r2SCAN meta-GGA predicts that intermetallic Sc3ZrAl4 in Pmma, #51 has a volume per atom of 19.2 Å3/atom.